First-principles data

Compound & Symmetry & Method & Remark & top zone-centre optical mode [1/cm] \\
\hline
Zr4FeCu3 & P4/mmm & EAM (force field) & without LO-TO splitting & 228 \\